First-principles data

LAK on r2SCAN geometries run on a-In–Ga–Zn–O with cation ratio In:Ga:Zn = 1:1:4, O atom (bonded to 1 In and 3 Zn; 3.97 Å from the defect) at an O vacancy holding one H (charge +1; as H on metal; the missing O was bonded to 1 Ga and 3 Zn; nearest metals Ga at 1.7 Å, Zn at 1.9 Å, Zn at 2.5 Å, Zn at 2.6 Å and Zn at 3.2 Å) (remark: such values missed their lab check; a learned potential made the glass; includes a lasting rearrangement of the glass) finished: C_Q (e²qQ/h) of ¹⁷O = 1.81 MHz
DFT (r2SCAN) run on a-In–Ga–Zn–O with cation ratio In:Ga:Zn = 5:1:3, H atom (neighbours Ga at 1.73 Å (which has 4 O), In at 2.24 Å (5 O), In at 2.34 Å (5 O); nearest O at 2.59 and 2.67 Å) at an O vacancy holding two H (charge +2; as one H on metal and a hydroxyl; the missing O was bonded to 3 In and 1 Ga; nearest metals Ga at 1.8 Å, In at 2.3 Å, In at 2.3 Å, In at 2.3 Å and In at 3.5 Å) (remark: such values missed their lab check, which had only other elements; a learned potential made the glass) finished: ²H C_Q = 0.046 MHz, η_Q = 0.19
PBEsol on HSE06 geometries run on HfZrO4 (Pc, no. 7), gallium substituting for hafnium, polar orthorhombic phase, Hf and Zr in alternate (001) planes, charge 0, spin 1/2, about C1 symmetry, nucleus: Ga with 6 O at 1.98 to 2.05 Å, part of the defect, 2.03 Å from the atom with the most spin (remark: a lower, rearranged state exists) finished: nuclear quadrupole coupling constant (NQCC) of gallium-69 = 11.3 MHz, spin-up minus spin-down electron count in the atom's Voronoi cell = -0.007 electrons
LDA on r2SCAN+rVV10 geometries run on a free-standing (110) film of 5 cation layers cut from polar orthorhombic (Pmn21) HfO2, indexed on a 3.4 × 5.1 × 3.8 Å cell, in-plane lattice relaxed, with areas as cut, bare (remark: not checked against measurements; the film left that phase as it relaxed, and what it became depends on the search) finished: surface excess energy per unit area relative to the parent crystal, averaged over both sides = 1.217 J/m^2, energy above the bulk monoclinic (P21/c) polymorph = 455.3 meV per cation, vacuum-level difference ΔE_vac between the two sides (absolute value) = 0.00 eV
r2SCAN+rVV10//rev-vdW-DF2 run on NH3* dissociation into NH2* + H* on the Ru(0001) surface at an acac coverage of 2.5 nm⁻², 1.59 nm² cell, acac: acetylacetonate (remark: the same calculation in rev-vdW-DF2 missed its lab check on clean surfaces' barriers; the barrier may be too high, as the path starts above the reactants' lowest state; the clean surface's cell may differ in width) finished: transition-state energy relative to that on the clean surface, both referenced to the gas phase = 0.26 eV
ωB97M-V//r2SCAN+rVV10 run on a-Al2O3 with an areal fluorine density of 7.2×10¹⁴ cm⁻², reaction Al* + 3 F* + 2 C2H6(g) → Al vacancy + AlF(C2H5)2(g) + 2 HF(g) at a top Al atom (originally bonded to 2 O and 2 F), lateral cell area of 1.11 nm² (remark: r2SCAN+rVV10 missed its lab check on which materials etch; one patch of a glass that a learned potential made; the surface is metastable, as it has a lower form) finished: overall reaction energy per atom removed = 7.04 eV
ωB97M-V//ωB97X-D3(BJ) run on gaseous WF5(SMe), name: pentafluoro(methanethiolato)tungsten (remark: not checked against measurements) finished: vertical ionization energy = 10.33 eV, adiabatic ionization energy = 9.37 eV, vertical electron affinity = 2.77 eV, AEA = 3.28 eV, VDE (anion) = 3.69 eV
LAK on r2SCAN geometries run on a-In–Ga–Zn–O with cation ratio In:Ga:Zn = 1:3:2, O atom (bonded to 2 Ga and 1 Zn; to 2 Ga and 2 Zn without the defect; 3.20 Å from the defect) at an O vacancy holding one H (charge -1; as H on metal; the missing O was bonded to 1 Ga and 3 Zn; nearest metals Ga at 1.6 Å, Zn at 1.6 Å, Ga at 2.0 Å, Ga at 3.2 Å and Ga at 3.3 Å) (remark: such values missed their lab check; a learned potential made the glass; it may ionize in a larger cell; metals trap two of the electrons, and in HSE06 such forms are almost never as stable as charge +1) finished: C_Q (e²qQ/h) of ¹⁷O = -3.54 MHz
unimolecular rate theory on r2SCAN-D4//PBE0-D3(BJ) run on gaseous Ir(C2H4)2Cp, 10 Pa in 100 Pa of N2 (remark: the same calculation in ωB97M-V missed its lab check on main-group rates) finished: common logarithm of the upper bound to the total one-step unimolecular thermal decomposition rate in s⁻¹ at 100 °C = -10.6, common logarithm of the upper bound to the total one-step unimolecular thermal decomposition rate in s⁻¹ at 200 °C = -4.5, common logarithm of the upper bound to the total one-step unimolecular thermal decomposition rate in s⁻¹ at 300 °C = -0.4, common logarithm of the upper bound to the total one-step unimolecular thermal decomposition rate in s⁻¹ at 400 °C = 2.3, T at which k_uni,max = 0.01 s⁻¹ (upper bound, all one-step unimolecular decomposition channels) = 255 °C
r2SCAN on HSE06 geometries run on InGaZnO4 (P2/m, no. 10), complex formed by a gallium-on-zinc antisite and a zinc-on-gallium antisite, Ga and Zn ordered in rows, charge +1, spin 1/2, about C1 symmetry, nucleus: Zn with 4 O at 1.93 to 2.05 Å, part of the defect, 2.49 Å from the atom with the most spin (remark: the isotropic part lacks core polarization) finished: ⁶⁷Zn isotropic hyperfine interaction A_iso = -23.9 MHz, axial hyperfine parameter b(⁶⁷Zn) (where A∥ = a + 2b) = 3.99 MHz
dielectric-dependent range-separated hybrid r2SCAN run on extra Mo atom at an in-layer interstitial site of free-standing ML 2H-MoS2 at 4% tensile biaxial strain finished: stable charge state at midgap Fermi level = 0.00 e, largest stable q (signed) = 1 e, lowest accessible stable charge state q = 0.00 e
rev-vdW-DF2 run on Ta(CH3)(NH2)Cl2 adsorbed on N-terminated ε-TaN(10-11) (remark: some starts fell apart, so it may be short-lived) finished: net charge of the adsorbed species by Bader analysis = -0.48 e, ΔΦ_ads at an area of 1.12 nm² per adsorbate = 0.38 eV, highest adsorbate normal-mode frequency (harmonic approximation) = 3387 cm-1